Simulation summary

Compound & Symmetry & Functional & Theoretical electronic band gap [eV] \\
\hline
Al₇Cu₂Ca₃ & R3̄m, rhombohedral & r2SCAN meta-GGA & 0.00 \\